Simulation summary

[r2SCAN+rVV10] PtI2 (C2/m): density = 7.40 g/cm³, atomization energy per atom = 3.13 eV/atom; vs lab value: PtI2 (P21/c): density 7.65 g/cm³; PtI2 (phase not stated): cohesive energy 2.87 eV per atom (heats of formation)